Simulation summary

hybrid DFT (HSE06) predicts that orthorhombic ScGe2 (scandium digermanide) (Cmcm) has a density of states within about 0.2 eV of the Fermi energy of 0.305 states/eV per atom. DFT (r2SCAN) predicts that a (110) slab of MnP-type palladium monogermanide (6.1 Å film) has a density of states within about 0.2 eV of the Fermi energy of 0.448 states/eV per atom. WC predicts that tetragonal Zr6PdIn (I4/mmm) has a density of states within about 0.2 eV of the Fermi energy of 0.859 states/eV per atom. BLYP predicts that a (010) film of Ru2CuAl3 (about 12 Å thick ({110} on the underlying cubic axes)) has a density of states within about 0.2 eV of the Fermi energy of 0.349 states/eV per atom. DFT (r2SCAN) gives a (11-20) slab of trigonal Pd2AuTe6 (P-31m) (14.2 Å film) a density of states within about 0.2 eV of the Fermi energy of 0.331 states/eV per atom. MGGAC gives a (110) slab of tetragonal CaPb (P4/mmm) (12.6 Å film) (remark: doubtful) a density of states within about 0.2 eV of the Fermi energy of 0.555 states/eV per atom. r2SCAN+SOC predicts that a (001) slab of orthorhombic BaSr2Pd (Cmcm) (10.4 Å film) has a density of states within about 0.2 eV of the Fermi energy of 0.851 states/eV per atom. rev-vdW-DF2 predicts that a (11-20) film of BaSrF2 (about 9 Å thick (on the ordered crystal's own axes)) has a density of states within about 0.2 eV of the Fermi energy of 0.279 states/eV per atom.